VO (P3m1, trigonal) by r2SCAN+U → formation energy per atom -2.08 eV per atom [experiment: VO (face-centred cubic, Fm-3m): formation enthalpy = -431.8 kJ/mol, or -2.238 eV/atom (298 K)]
LiTiPtIn (F-43m, cubic) by r2SCAN meta-GGA → magnetic moment 0.00 μB per atom